Calculated properties

According to r²SCAN with HSE06 band edges, carbon at the oxygen position (CO) in triclinic Ti5Pb5O14 in No. 1 (1a position with (x, y, z) = (0.42, 0.78, 0.89)) (remark: further charges may be stable) has a transition level above valence band (0/-2) of 0.57 eV and a transition level below conduction band (0/-2) of 0.80 eV.
According to r²SCAN, a random alloy of Cu2Hg0.5Fe0.5GeS4 in I-42m has a mean sizes of spin moments in atomic spheres (Fe) of 3.23 μB.
According to HSE06, Be on In's site in zinc-blende InAs in F-43m has a transition level above valence band (0/-1) of 0.02 eV and a transition level below conduction band (0/-1) of 0.40 eV.
At the HSE06 level, the oxygen-oxygen pair (O(C)–O(i)) in 4H-SiC shows a binding energy (positive if they attract) (O_C(+2) + O_i(0) → O_C–O_i(+2)) of 1.01 eV and a binding energy (positive if they attract) (O_C(0) + O_i(0) → O_C–O_i(0)) of 4.63 eV.
According to r²SCAN, trigonal PdCoSb2(10-10) surface in No. 164 (Sb termination above CoPd) has a surface energy of 0.91 J/m².
According to r²SCAN+rVV10, the (11-20) surface of BaTiSe3 in P63/mmc (ending in half a plane of Se over BaTiSe) has a tensile surface stress averaged over directions of 0.1 N/m.
At the r²SCAN level, a self-trapped hole in CaInF5 in C2/c shows a trapping energy of 1.83 eV, a level above valence band of 4.11 eV, a distortion energy of 2.28 eV and a hopping barrier of 0.28 eV.
At the r²SCAN with HSE06 band edges level, F on O's site in tetragonal PbTiO3 in P4mm (site 1b at 0.5 0.5 0.84) (remark: further charges may be stable) shows a unpaired electrons (charge +1) of 0.00 and a unpaired electrons (charge 0) of 1.
At the r²SCAN level, orthorhombic Mg2OSe(100) surface in No. 59 (Mg2OSe termination above Mg2OSe, from the bulk band edges) shows an electron affinity of 1.92 eV.
According to r²SCAN with HSE06 band edges, hydrogen at an interstitial site (H(i)) in rhombohedral WSrBa2O6 in No. 148 (in the growth limit that most favours this defect) has a formation energy with Fermi level at valence band top (charge +1) of -2.07 eV, a formation energy with Fermi level at valence band top (charge 0) of 1.83 eV and a formation energy with Fermi level at valence band top (charge -1) of 6.16 eV.
At the r²SCAN level, orthorhombic Co2FeGe2(101) surface in No. 51 (a half layer of Ge termination above FeCo and, on the other side, a half layer of Ge termination above Ge and Co) shows a mean surface energy of 1.82 J/m² and a mean tensile surface stress averaged over directions of 0.9 N/m.
According to r²SCAN+U, the (011) surface of SrCrP2O7 in P21/c (ending in Sr over half a plane of O, Cr and O) has an empty surface states below conduction bottom of 0.28 eV and a tensile surface stress averaged over directions of 0.2 N/m.
According to r²SCAN, the (10-11) surface of Ba4Mn3ScO12 in R-3m (ending in half a plane of Sc over Ba) has a moment within spheres of topmost atoms (Mn) of 1.67 μB.
At the HSE06 level, the vacancy-hydrogen pair (Vac(N)–H(i)) in h-BN in No. 194 shows a metastable transition level above valence band (+2/+1) of 1.55 eV, a metastable transition level below conduction band (+2/+1) of 4.00 eV, a metastable transition level above valence band (+1/0) of 1.16 eV and a metastable transition level below conduction band (+1/0) of 4.39 eV.
According to r²SCAN, tetragonal Ni2ZnO4(001) surface in No. 88 (Zn termination above 2 O) has a work function of 4.62 eV.
According to r²SCAN with HSE06 band edges, zirconium at the holmium position (ZrHo) in trigonal HoLi3Sb2 in No. 164 (in the growth limit that most favours this defect) has a formation energy with Fermi level at valence band top (charge +1) of 0.60 eV, a formation energy with Fermi level at valence band top (charge 0) of 0.59 eV and a formation energy with Fermi level at valence band top (charge -1) of 1.06 eV.